Relaxed structures from a DFT study of Bi on As's site at the As core of the 90° Shockley partial in GaAs (F-43m)

They can include metastable forms and reference structures, such as a clean host or a free molecule. Learned potentials proposed many of the starting structures, and made any amorphous part.

The defect in the dipole's cell (As287BiGa288, charge -2), relaxed in r2SCAN:
576
Lattice="19.6274 -19.6999 0.0151 21.968 19.6999 -0.0305 0 0 16.0337" pbc="T T T"
As 20.432 -16.83 0.024
Ga 22.72 -16.003 0.02
As 15.682 -13.534 0.024
As 22.62 -13.547 0.013
Ga 17.999 -12.714 0.022
As 10.983 -10.252 0.028
As 17.968 -10.251 0.014
Ga 13.315 -9.415 0.005
Ga 20.286 -9.437 0.009
As 20.317 -6.978 0.007
Ga 29.459 -6.252 0.011
Ga 22.633 -6.155 0
Ga 8.596 -6.116 0.022
Ga 15.701 -6.138 0.003
As 29.504 -3.837 0
As 8.505 -3.66 0.023
As 22.751 -3.698 -0.004
As 36.198 -3.736 0.043
Ga 3.813 -2.867 0.022
Ga 18.187 -2.868 -0.001
As 18.527 -0.424 -0.003
As 38.208 -0.43 0.02
Ga 1.123 0.412 0.036
As 35.446 2.821 0.027
As 21.147 2.869 -0.008
Ga 23.486 3.698 -0.011
Ga 37.747 3.7 0.013
Ga 16.645 3.754 -0.003
As 30.609 6.095 0.028
As 16.714 6.189 0.001
As 23.59 6.157 -0.006
Ga 19.007 6.999 -0.006
Ga 25.924 6.966 -0.001
Ga 32.945 6.953 0.014
As 19.023 9.446 -0.001
As 25.952 9.431 -0.002
Ga 14.431 10.215 0.023
Ga 21.322 10.268 -0.007
Ga 28.278 10.255 0.01
As 21.281 12.721 -0.006
As 28.249 12.722 -0.002
Ga 16.668 13.519 0.011
Ga 23.583 13.543 -0.008
As 23.478 15.997 -0.012
Ga 18.834 16.814 0.003
Ga 31.77 -2.968 0.105
As 31.335 -0.6 0.121
As 3.463 -0.416 0.087
Ga 35.864 0.345 0.134
Ga 7.914 0.397 0.063
Ga 30.61 3.598 0.079
As 14.401 12.649 0.065
Ga 13.885 0.622 0.269
Ga 11.644 0.612 1.305
Ga 12.177 -6.049 1.948
As 12.239 -3.567 1.856
Ga 24.301 0.415 1.936
As 10.973 2.934 1.897
Ga 8.709 7.015 1.945
As 16.989 -16.823 2.035
Ga 19.284 -15.991 2.031
As 19.174 -13.535 2.022
As 26.051 -13.506 1.991
Ga 14.473 -12.746 2.029
Ga 21.476 -12.718 2.016
As 14.468 -10.26 2.016
As 21.437 -10.264 2.011
As 28.312 -10.255 1.984
Ga 30.624 -9.495 1.997
Ga 9.819 -9.389 2.034
Ga 16.8 -9.432 2.02
Ga 23.737 -9.437 2.007
As 30.611 -7.073 1.996
As 16.837 -6.964 2.022
As 23.757 -6.987 2.004
As 9.829 -6.896 2.022
Ga 19.173 -6.152 2.013
Ga 26.061 -6.179 1.995
As 5.028 -3.669 2.034
As 19.298 -3.693 2.017
As 26.146 -3.729 1.99
Ga 21.635 -2.86 1.999
Ga 28.445 -2.922 1.983
Ga 14.681 -2.808 1.98
Ga 35.099 -2.804 2.045
As 28.737 -0.475 2.001
As 21.946 -0.411 1.991
As 34.557 -0.435 2.025
Ga 17.494 0.411 2.026
Ga 39.318 0.42 2.009
As 4.242 2.871 2.009
As 17.72 2.868 1.999
As 24.642 2.864 1.986
Ga 34.18 3.556 2.036
Ga 20.024 3.7 1.998
Ga 27.028 3.652 1.988
Ga 6.496 3.753 1.966
Ga 13.216 3.823 1.967
As 27.095 6.129 1.998
As 34.111 6.068 2.009
As 13.275 6.241 1.997
As 20.132 6.157 1.997
Ga 29.445 6.937 2.034
Ga 15.579 6.989 2.006
Ga 22.442 6.986 1.997
As 15.585 9.423 2.018
As 22.475 9.445 1.999
As 29.466 9.429 2.015
Ga 17.871 10.256 2.004
Ga 24.791 10.27 2
As 17.831 12.701 2.006
As 24.763 12.731 1.999
Ga 20.117 13.531 2.001
Ga 27.08 13.57 2.003
As 20.01 15.978 1.996
Ga 22.289 16.814 1.993
As 21.999 19.272 2.003
Ga 32.877 -6.201 2.073
As 32.859 -3.763 2.128
Ga 7.347 -2.791 2.07
As 15.206 -0.399 2.058
Ga 4.659 0.423 2.076
As 31.75 2.729 2.107
As 7.041 -0.337 2.209
Ga 31.155 0.298 2.329
As 11.754 -0.36 3.633
Ga 11.19 -2.748 3.916
Ga 27.603 0.383 3.925
Ga 35.889 0.37 3.851
Ga 9.862 3.804 3.927
As 9.852 6.235 3.941
As 20.445 -16.825 4.035
Ga 22.734 -15.997 4.032
As 15.69 -13.536 4.026
As 22.623 -13.546 4.021
Ga 18.005 -12.714 4.024
Ga 24.913 -12.722 4.01
As 10.981 -10.263 4.031
As 17.974 -10.255 4.019
As 24.867 -10.276 4.007
Ga 27.163 -9.475 3.993
Ga 13.303 -9.389 4.011
Ga 20.29 -9.439 4.015
As 20.322 -6.983 4.012
As 27.157 -7.045 3.997
As 13.321 -6.898 3.988
Ga 29.467 -6.324 3.995
Ga 22.635 -6.155 4.006
Ga 15.676 -6.109 4.024
Ga 8.673 -5.999 4.031
As 29.456 -3.916 3.971
As 22.748 -3.701 4.002
As 36.237 -3.74 4.011
As 15.771 -3.642 4.032
As 8.701 -3.492 4.037
Ga 3.789 -2.878 4.029
Ga 25.063 -2.88 3.991
Ga 18.153 -2.849 4.017
As 3.462 -0.422 4.033
As 25.303 -0.427 3.989
As 38.23 -0.424 4.008
Ga 1.146 0.419 4.021
Ga 14.052 0.397 4.045
Ga 20.846 0.422 4.02
As 28.153 2.81 4.019
As 35.46 2.829 4.02
As 14.288 2.87 3.955
As 21.154 2.873 4
As 7.578 2.998 3.995
Ga 16.585 3.683 3.997
Ga 23.491 3.701 3.988
Ga 37.759 3.703 4.001
As 16.688 6.136 4.003
As 23.598 6.165 3.996
Ga 32.944 6.938 4.01
Ga 12.143 7.022 3.999
Ga 18.986 6.967 4.001
Ga 25.932 6.985 3.994
As 12.135 9.447 4.002
As 19.014 9.42 4.002
As 25.972 9.457 3.999
Ga 14.437 10.228 4.015
Ga 21.313 10.252 4.004
Ga 28.302 10.306 4.005
As 14.414 12.66 4.03
As 21.275 12.706 4.004
As 28.307 12.79 4.001
Ga 16.686 13.518 4.01
Ga 23.575 13.532 4.003
As 23.463 15.985 4
Ga 18.866 16.82 4.004
As 18.503 -0.405 4.075
Ga 30.596 3.569 4.088
As 30.603 6.075 4.057
Ga 31.676 -3.037 4.158
Ga 8.076 0.61 4.296
As 31.185 -0.644 4.696
Ga 10.314 0.602 5.331
As 28.874 -0.616 5.753
As 34.885 -0.45 5.912
As 10.946 2.924 5.908
As 16.978 -16.822 6.042
Ga 19.281 -15.994 6.04
As 19.17 -13.537 6.032
As 26.049 -13.503 6.028
Ga 14.512 -12.704 6.025
Ga 21.475 -12.721 6.027
As 21.435 -10.265 6.021
As 28.313 -10.257 5.997
As 14.485 -10.233 6.012
Ga 30.616 -9.475 6.021
Ga 9.819 -9.391 6.031
Ga 16.815 -9.424 6.02
Ga 23.737 -9.44 6.009
As 16.85 -6.964 6.013
As 23.757 -6.991 6.01
As 30.61 -7.049 6.021
As 9.827 -6.899 6.033
Ga 19.182 -6.152 6.015
Ga 26.065 -6.196 6.003
Ga 12.173 -6.05 6.011
As 26.134 -3.751 6
As 5.003 -3.7 6.026
As 19.306 -3.698 6.009
As 12.226 -3.563 6.009
Ga 28.44 -3.017 5.96
Ga 21.641 -2.865 6.007
Ga 35.1 -2.916 6.005
Ga 7.308 -2.812 6.022
As 21.948 -0.416 6.017
Ga 24.258 0.439 5.995
Ga 39.331 0.425 6.001
As 4.239 2.876 6.025
As 17.697 2.866 6.009
As 24.618 2.882 6.001
Ga 13.237 3.716 5.969
Ga 20.016 3.69 6.001
Ga 26.984 3.697 5.985
Ga 34.263 3.679 6.025
Ga 6.502 3.756 6.025
As 34.162 6.148 6.015
As 13.262 6.164 5.986
As 20.126 6.151 6.006
As 27.079 6.161 6.006
Ga 8.714 7.005 5.962
Ga 15.56 6.965 6.003
Ga 22.44 6.976 6.002
Ga 29.424 6.978 6.019
As 15.579 9.405 6.01
As 22.472 9.434 6.007
As 29.457 9.456 6.013
Ga 17.871 10.235 6.005
Ga 24.788 10.255 6.006
As 17.839 12.679 6.001
As 24.754 12.714 6.006
Ga 20.122 13.528 6.01
Ga 27.068 13.546 6.003
As 20.023 15.98 6.007
Ga 22.301 16.822 6.011
As 22.038 19.286 6.017
Ga 32.909 -6.275 6.059
As 32.882 -3.846 6.1
Ga 14.635 -2.779 6.058
As 6.759 -0.402 6.103
Ga 4.481 0.413 6.071
Ga 17.313 0.422 6.072
As 31.934 2.807 6.109
As 14.922 -0.329 6.199
Ga 32.628 0.415 6.347
As 10.203 -0.387 7.64
Ga 10.814 -2.774 7.918
As 25.463 -0.418 7.921
Ga 27.854 0.41 7.858
Ga 35.932 0.368 7.931
Ga 9.876 3.771 7.927
As 20.443 -16.826 8.048
Ga 22.729 -15.996 8.041
As 15.683 -13.532 8.037
As 22.63 -13.538 8.031
Ga 18.003 -12.711 8.036
Ga 24.91 -12.678 8.02
As 10.982 -10.247 8.04
As 17.97 -10.249 8.03
As 24.881 -10.235 8.016
Ga 13.314 -9.413 8.019
Ga 20.289 -9.434 8.025
Ga 27.186 -9.435 8.001
As 20.322 -6.975 8.023
As 27.203 -6.99 8.009
As 13.352 -6.94 7.994
Ga 22.64 -6.151 8.016
Ga 29.512 -6.205 8.021
Ga 8.596 -6.115 8.039
Ga 15.699 -6.138 8.02
As 29.563 -3.752 8.005
As 36.234 -3.785 8.001
As 8.504 -3.658 8.041
As 15.825 -3.682 8.014
As 22.759 -3.693 8.012
Ga 3.817 -2.869 8.047
Ga 18.183 -2.867 8.018
Ga 25.082 -2.863 7.998
As 18.517 -0.422 8.018
As 38.245 -0.435 8.007
Ga 20.834 0.426 8.003
As 35.458 2.819 8.027
As 7.634 2.878 8.005
As 21.142 2.874 8.011
As 28.189 2.854 7.961
As 14.363 3.001 8.006
Ga 23.479 3.707 8.006
Ga 30.596 3.652 8.03
Ga 37.764 3.706 8.021
Ga 16.645 3.756 8.012
As 30.601 6.13 8.016
As 9.845 6.204 7.96
As 16.713 6.191 8.013
As 23.586 6.163 8.013
Ga 12.142 6.981 7.987
Ga 19.007 6.998 8.012
Ga 25.92 6.972 8.016
Ga 32.946 6.961 8.012
As 12.136 9.409 7.995
As 19.023 9.445 8.016
As 25.95 9.435 8.017
Ga 14.439 10.193 8.018
Ga 21.324 10.264 8.013
Ga 28.276 10.258 8.025
As 14.418 12.621 8.04
As 21.284 12.717 8.016
As 28.248 12.724 8.015
Ga 16.692 13.475 8.004
Ga 23.587 13.54 8.014
As 23.483 15.994 8.015
Ga 18.858 16.8 8.008
As 3.478 -0.417 8.12
Ga 1.147 0.417 8.078
Ga 7.914 0.397 8.083
Ga 31.877 -3.031 8.158
Ga 13.885 0.621 8.288
As 32.452 -0.639 8.609
Ga 11.645 0.611 9.323
As 34.686 -0.606 9.805
As 12.239 -3.566 9.873
As 28.742 -0.461 9.915
Ga 24.312 0.424 9.945
As 10.973 2.932 9.914
As 16.988 -16.818 10.049
Ga 19.29 -15.988 10.05
As 19.173 -13.534 10.038
As 26.048 -13.508 10.008
Ga 14.475 -12.743 10.04
Ga 21.478 -12.715 10.032
As 14.468 -10.258 10.031
As 21.441 -10.26 10.026
As 28.305 -10.263 10.001
Ga 30.615 -9.51 10.01
Ga 9.819 -9.388 10.049
Ga 16.801 -9.432 10.036
Ga 23.742 -9.431 10.023
As 30.603 -7.088 10.015
As 16.837 -6.963 10.038
As 23.768 -6.979 10.018
As 9.829 -6.896 10.038
Ga 19.174 -6.152 10.028
Ga 26.075 -6.169 10.01
Ga 12.177 -6.048 9.964
As 19.3 -3.692 10.031
As 26.17 -3.712 10.003
Ga 35.113 -3.023 10.02
Ga 21.637 -2.858 10.013
Ga 28.485 -2.928 10.008
Ga 14.68 -2.807 9.998
As 21.955 -0.409 9.997
Ga 17.492 0.416 10.048
Ga 39.283 0.426 10.025
As 4.244 2.869 10.03
As 17.718 2.873 10.018
As 24.643 2.871 9.998
Ga 34.164 3.577 10.011
Ga 20.023 3.704 10.02
Ga 27.028 3.655 10.007
Ga 6.496 3.752 9.984
Ga 13.216 3.821 9.984
As 27.096 6.131 10.013
As 34.107 6.081 10.013
As 13.275 6.238 10.013
As 20.13 6.161 10.019
Ga 29.445 6.939 10.047
Ga 8.706 7.009 9.961
Ga 15.58 6.987 10.02
Ga 22.442 6.986 10.02
As 15.584 9.419 10.03
As 22.474 9.444 10.021
As 29.466 9.43 10.028
Ga 17.871 10.25 10.023
Ga 24.791 10.267 10.022
As 17.828 12.696 10.027
As 24.763 12.729 10.022
Ga 20.115 13.526 10.021
Ga 27.081 13.566 10.025
As 20.005 15.977 10.018
Ga 22.285 16.814 10.015
As 21.973 19.272 10.026
Ga 32.906 -6.351 10.082
As 32.888 -3.941 10.146
As 5.03 -3.673 10.057
Ga 7.349 -2.793 10.091
As 15.206 -0.398 10.078
Ga 4.665 0.422 10.105
As 31.704 2.835 10.068
As 7.046 -0.339 10.232
Ga 30.998 0.474 10.173
As 11.755 -0.36 11.652
Ga 11.191 -2.749 11.934
Ga 27.651 0.368 11.943
Ga 9.862 3.801 11.944
Ga 22.731 -15.999 12.05
As 15.677 -13.544 12.042
As 22.618 -13.549 12.037
Ga 17.998 -12.722 12.04
Ga 24.908 -12.727 12.027
As 10.983 -10.259 12.046
As 17.97 -10.261 12.035
As 24.861 -10.282 12.024
Ga 27.156 -9.485 12.011
Ga 13.306 -9.386 12.028
Ga 20.288 -9.443 12.03
As 27.146 -7.055 12.015
As 20.323 -6.985 12.026
As 13.322 -6.896 12.004
Ga 29.452 -6.335 12.017
Ga 22.635 -6.154 12.019
Ga 15.678 -6.107 12.04
As 29.45 -3.926 12.006
As 22.754 -3.7 12.012
As 15.774 -3.641 12.048
Ga 3.785 -2.879 12.048
Ga 25.071 -2.876 12.006
Ga 18.156 -2.848 12.033
As 25.331 -0.425 11.978
As 38.088 -0.428 11.967
Ga 1.124 0.415 12.042
Ga 20.862 0.421 12.036
Ga 35.701 0.414 11.984
As 28.162 2.807 12.032
As 14.288 2.872 11.973
As 21.16 2.872 12.017
As 35.41 2.862 12.021
As 7.579 2.996 12.012
Ga 16.584 3.687 12.017
Ga 23.499 3.696 12.012
Ga 37.749 3.692 12.011
As 16.684 6.142 12.025
As 9.85 6.23 11.957
As 23.603 6.16 12.016
Ga 32.947 6.945 12.029
Ga 12.141 7.017 12.015
Ga 18.983 6.971 12.023
Ga 25.939 6.977 12.018
As 12.131 9.44 12.018
As 19.008 9.426 12.028
As 25.975 9.45 12.019
Ga 14.442 10.195 12.044
Ga 21.309 10.254 12.025
Ga 28.306 10.295 12.028
As 21.268 12.709 12.027
As 28.31 12.781 12.021
Ga 16.678 13.499 12.039
Ga 23.571 13.531 12.023
As 23.457 15.986 12.021
Ga 18.841 16.817 12.016
As 20.441 -16.828 12.053
Ga 8.675 -6.003 12.05
As 36.218 -3.751 12.065
As 8.703 -3.496 12.056
Ga 31.723 -3.189 12.141
As 3.447 -0.424 12.051
As 18.513 -0.404 12.09
Ga 14.052 0.398 12.064
Ga 30.588 3.594 12.12
As 30.604 6.09 12.077
As 14.418 12.617 12.077
Ga 8.081 0.609 12.316
Bi 31.34 -0.57 12.602
Ga 10.316 0.602 13.351
As 28.809 -0.618 13.835
As 10.947 2.925 13.926
As 19.159 -13.545 14.049
As 26.045 -13.508 14.044
Ga 14.52 -12.692 14.048
Ga 21.465 -12.729 14.043
As 21.426 -10.272 14.037
As 28.306 -10.267 14.014
As 14.49 -10.225 14.03
Ga 30.608 -9.483 14.036
Ga 16.819 -9.419 14.037
Ga 23.727 -9.448 14.026
As 30.593 -7.062 14.044
As 16.853 -6.961 14.029
As 23.744 -6.999 14.026
Ga 19.185 -6.151 14.03
Ga 26.047 -6.203 14.02
Ga 12.174 -6.051 14.029
As 26.118 -3.761 14.015
As 5.004 -3.703 14.04
As 19.311 -3.697 14.022
As 12.228 -3.564 14.026
Ga 28.423 -3.023 14.009
Ga 21.647 -2.865 14.02
Ga 7.308 -2.813 14.038
As 21.974 -0.419 14.027
Ga 24.297 0.424 14.014
Ga 39.224 0.413 14.008
As 4.238 2.874 14.041
As 17.699 2.866 14.026
As 24.633 2.872 14.021
Ga 13.237 3.718 13.987
Ga 20.019 3.688 14.018
Ga 27.004 3.676 14.022
Ga 6.501 3.753 14.041
As 20.127 6.149 14.023
As 27.089 6.145 14.028
As 13.261 6.166 14.005
As 34.17 6.178 14.036
Ga 8.71 6.999 13.978
Ga 15.559 6.967 14.03
Ga 22.442 6.973 14.02
As 22.472 9.432 14.024
As 29.462 9.442 14.038
Ga 17.862 10.246 14.032
Ga 24.789 10.252 14.023
As 17.822 12.695 14.043
As 24.754 12.712 14.021
Ga 20.107 13.538 14.028
Ga 27.069 13.543 14.019
As 19.998 15.993 14.027
Ga 22.281 16.827 14.023
As 21.967 19.285 14.012
As 16.954 -16.826 14.056
Ga 19.265 -16.004 14.053
Ga 9.82 -9.396 14.053
As 9.829 -6.903 14.051
Ga 32.898 -6.303 14.102
Ga 35.055 -2.93 14.069
Ga 14.638 -2.779 14.075
As 34.855 -0.459 14.069
As 6.758 -0.403 14.117
Ga 4.479 0.411 14.082
Ga 17.32 0.421 14.087
As 31.944 2.871 14.148
Ga 34.26 3.719 14.072
Ga 29.434 6.96 14.062
As 15.574 9.407 14.05
As 32.855 -3.89 14.152
As 14.927 -0.329 14.215
Ga 32.693 0.544 14.603
As 10.203 -0.388 15.657
Ga 10.815 -2.775 15.934
Ga 27.876 0.369 15.936
Ga 9.876 3.773 15.945
Ga 24.9 -12.691 16.036
As 24.864 -10.253 16.033
Ga 27.165 -9.461 16.018
As 27.162 -7.028 16.025
As 13.353 -6.941 16.012
As 15.828 -3.682 16.03
Ga 25.07 -2.864 16.018
As 25.461 -0.426 15.971
Ga 20.849 0.42 16.014
As 28.2 2.826 16.002
As 7.634 2.878 16.021
As 14.364 3.002 16.023
As 9.845 6.206 15.978
Ga 12.142 6.986 16.006
As 12.135 9.415 16.013
